1. Li2O (lithium oxide) (space group Fm-3m), +3% uniaxial deformation along [111]: GW (G0W0@PBE) calculated smallest direct gap 7.633 eV